First-principles data

* orthorhombic BaZn (Cmcm, No. 63): r²SCAN mass density 4.83 g/cm3, cohesive energy 1.94 eV atom⁻¹, density of states at the Fermi level 0.819 per eV per atom
* cubic Sr2CrRuO6 (Fm-3m, No. 225): r²SCAN+U mass density 5.98 g/cm3, E_compound − E_competing phases -67 meV/atom
* tetragonal CsCuCrF6 (P41, No. 76): r²SCAN mass density 4.38 g/cm3, E_compound − E_competing phases -19 meV/atom, cohesive energy 4.22 eV atom⁻¹
* LaBiOSe2 (P-3m1): r²SCAN+rVV10 mass density 6.90 g/cm3, E_compound − E_competing phases 20 meV/atom, cohesive energy 4.93 eV atom⁻¹
* LiSbS2 (Pna21): r²SCAN mass density 3.81 g/cm3, E_compound − E_competing phases 23 meV/atom, cohesive energy 3.27 eV atom⁻¹
* VReCl6 (P31m): r²SCAN+rVV10 mass density 3.94 g/cm3, E_compound − E_competing phases 26 meV/atom, cohesive energy 3.88 eV atom⁻¹
* orthorhombic TaVO4 (Cmmm, No. 65): GGA-PBE mass density 7.27 g/cm3, E_compound − E_competing phases 44 meV/atom, cohesive energy 6.90 eV atom⁻¹, density of states at the Fermi level 0.46 per eV per atom
* tetragonal Mn2Ni2Be (P4/mmm, No. 123): r²SCAN+rVV10 mass density 7.22 g/cm3, E_compound − E_competing phases 31 meV/atom, cohesive energy 4.40 eV atom⁻¹, density of states at the Fermi level 0.39 per eV per atom
* orthorhombic LuVB4 (Cmmm, No. 65): GGA-PBE mass density 7.73 g/cm3, E_compound − E_competing phases -15 meV/atom, cohesive energy 6.49 eV atom⁻¹, density of states at the Fermi level 0.17 per eV per atom
* hexagonal GdPt2 (P63/mmc, No. 194): r²SCAN mass density 15.98 g/cm3, cohesive energy 6.21 eV atom⁻¹, density of states at the Fermi level 0.50 per eV per atom
* tetragonal tantalum dioxide chloride (P4/mmm, No. 123): r²SCAN+rVV10 mass density 5.20 g/cm3, E_compound − E_competing phases 31 meV/atom, cohesive energy 6.50 eV atom⁻¹
* trigonal Na2AcAuO2 (P-3m1, No. 164): r²SCAN mass density 6.92 g/cm3, E_compound − E_competing phases 137 meV/atom, cohesive energy 4.31 eV atom⁻¹
* CeTh2O6 (P-3m1): r²SCAN+U mass density 9.06 g/cm3, E_compound − E_competing phases 7 meV/atom
* tetragonal Na2MoTcO6 (I4/m, No. 87): r²SCAN mass density 4.95 g/cm3, E_compound − E_competing phases 51 meV/atom, cohesive energy 5.13 eV atom⁻¹, density of states at the Fermi level 0.09 per eV per atom
* rhombohedral ordered Cd0.75Zn0.25 (R-3m, No. 166): r²SCAN mass density 8.19 g/cm3, E_compound − E_competing phases 80 meV/atom, cohesive energy 1.09 eV atom⁻¹, density of states at the Fermi level 0.35 per eV per atom
* cubic TiCoSn (F-43m, No. 216): r²SCAN mass density 7.17 g/cm3, E_compound − E_competing phases 90 meV/atom, cohesive energy 4.50 eV atom⁻¹, density of states at the Fermi level 1.42 per eV per atom